DFT results

When the band of the rock of CH3 bonded to N (the 2nd highest in wavenumber of 4 such; one mode per cell) at the reacting site after the step SiMe3(NMe2) → SiMe3* + NMe2* on Mo(110) covered by half a monolayer of O in 3-fold hollow sites with (2×1) periodicity (1.1 nm² cell) is calculated with r2SCAN+rVV10 (remark: not checked against measurements; the product may have lower forms), the per-cell infrared absorption intensity for light polarized normal to the surface is 0.5 km/mol.
We ran DFT-PBEsol on the band of the bend of OH bonded to Si (mixed with the Si-O stretch of OH bonded to Si; motion of the slab's own bonds; 3 modes per cell) at the reacting site after the step O-H* + HfBr4 → O-HfBr3* + HBr on alpha-cristobalite SiO₂ (101) surface carrying 4.9 × 10¹⁴ single silanols/cm² (1.6 nm² cell) (remark: not checked against measurements; the product may have lower forms; less sure, as it couples to atoms that were held) and found that its per-cell infrared absorption intensity for light polarized normal to the surface is 140 km/mol.
When the band of the umbrella of CH3 bonded to Si (3 modes per cell) at the reacting site after the step SiMe3(NMe2) → SiMe3* + NMe2* on bare aluminum (111) substrate (1.1 nm² cell) is calculated with rev-vdW-DF2 (remark: not checked against measurements; the product may have lower forms), the per-cell infrared absorption intensity for light polarized normal to the surface is 0.5 km/mol.
When the band of the In-Cl stretch of Cl bonded to In (one mode per cell) at the reacting site after the step MoO2Cl2 → MoO2Cl* + Cl* on pristine InAs(110) (1.6 nm² cell) is calculated with rev-vdW-DF2 (remark: not checked against measurements; the product may have lower forms), the per-cell infrared absorption intensity for light polarized normal to the surface is 5.4 km/mol.
We ran rev-vdW-DF2 on the band of the symmetric N-H stretch of weakly hydrogen-bonded NH2 bonded to Si (one mode per cell) at the reacting site after the step N-H* + Ru(EtCp)(dmpd) → N-Ru(EtCp)* + Hdmpd (dmpd = 2,4-dimethylpentadienyl) on β-Si₃N₄(0001) with NH₂ and NH coverages of 6.0 and 6.0 nm⁻² (1.5 nm² cell) (remark: not checked against measurements; the product may have lower forms) and found that its per-cell infrared absorption intensity for light polarized normal to the surface is 21 km/mol.
When the band of the antisymmetric Si-O stretch of O bonded to C and Si (mixed with the O-C stretch of CH3 bonded to O; one mode per cell) at the reacting site after the step Si-H* + SiPh(OMe)3 → Si-SiPh(OMe)2* + MeOH on Si(100)-(2×1):H with one H bonded to each Si of every dimer (1.2 nm² cell) is calculated with DFT-PBEsol (remark: not checked against measurements; the product may have lower forms), the per-cell infrared absorption intensity for light polarized normal to the surface is 9.2 km/mol.
We ran r2SCAN+rVV10 on the band of the bend of OH bonded to two Hf (the 2nd highest in wavenumber of 3 such; one mode per cell) at the reacting site after the step O-H* + Si2Cl6 → O-Si(SiCl3)Cl2* + HCl (SiCl3 = trichlorosilyl) on hydroxylated m-HfO₂(1̄11) with 2.3 terminal and 2.3 bridging OH groups per nm² (1.3 nm² cell) (remark: not checked against measurements; the product may have lower forms) and found that its per-cell infrared absorption intensity for light polarized normal to the surface is 0.4 km/mol.
When the band of the symmetric Ru-C stretch of CH2 bonded to C and three Ru (mixed with the skeletal bend at Ru bonded to C and 9 Ru; 2 modes per cell) at the reacting site after the step ZnEt* → Zn* + Et* (earlier: ZnEt2 dissociates at its bond to Et) on bare ruthenium (0001) substrate (1.0 nm² cell) is calculated with r2SCAN+rVV10 (remark: not checked against measurements; the product may have lower forms), the per-cell infrared absorption intensity for light polarized normal to the surface is 0.4 km/mol.
When the band of the Al-O stretch of OH bonded to two Al (mixed with the antisymmetric Si-C stretch of CH3 bonded to Si; 2 modes per cell) at the reacting site before the step O-H* + O-SiMe2(NMe2)* → (O)2SiMe2* + HNMe2 (earlier: SiMe2(NMe2)2 binds at O-H and loses NMe2 as HNMe2) on surface-hydroxylated α-Al₂O₃(0001) with bridge-bonded OH at an areal density of 15.3 nm⁻² (1.4 nm² cell) is calculated with r2SCAN+rVV10 (remark: not checked against measurements), the per-cell infrared absorption intensity for light polarized normal to the surface is 27 km/mol.
When the band of the rock of CH3 bonded to Si (mixed with the antisymmetric Si-C stretch of CH3 bonded to Si; the 3rd highest in wavenumber of 3 such; one mode per cell) at the reacting site after the step N-H* + SiMe3(NMe2) → N-SiMe3* + HNMe2 on (101̄0) surface of AlN with one NH₂ group bonded to each outermost aluminum and one hydrogen atom to each outermost nitrogen (0.9 nm² cell) is calculated with rev-vdW-DF2 (remark: not checked against measurements; the product may have lower forms), the per-cell infrared absorption intensity for light polarized normal to the surface is 0.1 km/mol.
We ran r2SCAN+rVV10 on the band of the Si-O stretch of OH bonded to Si (mixed with the motion of the slab's own bonds; bend of OH bonded to Si; 7 modes per cell) at the reacting site after the step O-H* + MoO2Cl2 → O-MoO2Cl* + HCl on fully OH-covered Si-face 4H-SiC(0001) surface (one OH on each surface Si) (1.0 nm² cell) (remark: not checked against measurements; an idealized termination; the product may have lower forms) and found that its per-cell infrared absorption intensity for light polarized normal to the surface is 70 km/mol.
When the band of the Ga-O stretch of OH bonded to Ga (the higher in wavenumber of 2 such; one mode per cell) at the reacting site before the step O-ZrCl3* + H2O → O-ZrCl2(OH)* + HCl (earlier: ZrCl4 binds at O-H and loses Cl as HCl) on amorphous InGaZnO₄ slab bearing 6.9 OH per square nanometer of surface (1.2 nm² cell) is calculated with DFT-PBEsol (remark: not checked against measurements; one small patch, and a learned potential made the glass; other bonds also changed, which the equation doesn't show), the per-cell infrared absorption intensity for light polarized normal to the surface is 2.2 km/mol.
We ran DFT-PBEsol on the band of the bend of GeH bonded to Ge and two Si (2 modes per cell) at the reacting site after the step Si-H* + HfCl4 → Si-HfCl3* + HCl on Si₀.₅Ge₀.₅(100)-(2×1) at 1 ML H coverage (one H on each dimer atom) (1.2 nm² cell) (remark: not checked against measurements; one random arrangement of the alloy; the product may have lower forms) and found that its per-cell infrared absorption intensity for light polarized normal to the surface is 0.4 km/mol.
When the band of the umbrella of CH3 bonded to Si (3 modes per cell) at the reacting site after the step O-H* + SiMe3(NMe2) → O-SiMe3* + HNMe2 on hydroxylated hexagonal La₂O₃(0001) at a coverage of 10.0 OH per nm² (1.2 nm² cell) is calculated with rev-vdW-DF2 (remark: not checked against measurements; one of several forms of this termination; the product may have lower forms), the per-cell infrared absorption intensity for light polarized normal to the surface is 16 km/mol.
When the band of the rock of CH3 bonded to N (the highest in wavenumber of 3 such; 3 modes per cell) at the reacting site after the step O-H* + Hf(NMe2)4 → O-Hf(NMe2)3* + HNMe2 on hydroxylated MgO(111) with 13.1 bridging OH groups per nm² (0.9 nm² cell) is calculated with rev-vdW-DF2 (remark: not checked against measurements; the product may have lower forms), the per-cell infrared absorption intensity for light polarized normal to the surface is 13 km/mol.
When the band of the Sn-Cl stretch of Cl bonded to Sn (one mode per cell) at the reacting site after the step HfCl4 → HfCl3* + Cl* on bare rutile SnO₂(110) (1.3 nm² cell) is calculated with DFT-PBEsol (remark: not checked against measurements; the product may have lower forms; less sure, as it couples to atoms that were held; rough, from few k-points), the sum of the two in-plane components of the infrared intensity per cell is 2.7 km/mol.
When the band of the rock of CH3 bonded to C (mixed with the twist of CH2 bonded to C and two Rh; the 3rd highest in wavenumber of 3 such; one mode per cell) at the reacting site before the step Et* + H* → C2H6 (earlier: C2H6 dissociates at a bond to H) on bare rhodium (111) substrate (1.0 nm² cell) is calculated with r2SCAN+rVV10 (remark: not checked against measurements), the per-cell infrared absorption intensity for light polarized normal to the surface is 0.0 km/mol.
We ran DFT-PBEsol on the band of the bend of GeH bonded to three Ge (8 modes per cell) at the reacting site before the step Ge-H* + Hf(NMe2)4 → Ge-Hf(NMe2)3* + HNMe2 on Ge(100)-(2×1):H with one H bonded to each Ge of every dimer (1.3 nm² cell) (remark: not checked against measurements) and found that its per-cell infrared absorption intensity for light polarized normal to the surface is 0.9 km/mol.
We ran r2SCAN+rVV10 on the band of the Mo-Cl stretch of Cl bonded to Co and Mo (mixed with the symmetric Co-O stretch of O bonded to two Co and Mo; 2 modes per cell) at the reacting site after the step MoO2Cl2 → MoOCl2* + O* on bare cobalt (0001) substrate (0.8 nm² cell) (remark: not checked against measurements; the product may have lower forms) and found that its per-cell infrared absorption intensity for light polarized normal to the surface is 4.8 km/mol.
When the band of the C-H stretch of CH2 bonded to two C (the 3rd highest in wavenumber of 3 such; one mode per cell) at the reacting site after the step Ru(EtCp)2 → C14H17Ru* + H* (Ru(EtCp)2 dissociates at a C-H bond of an ethyl's CH3) on Ir(111), with a quarter layer of O in fcc hollows (2×2) (1.0 nm² cell) is calculated with r2SCAN+rVV10 (remark: not checked against measurements; the product may have lower forms), the per-cell infrared absorption intensity for light polarized normal to the surface is 15 km/mol.